We ran PET-OMAD-S (machine-learned potential) on WS3 (space group Im-3) and found that its mean atomic volume is 18.5 Å³/atom.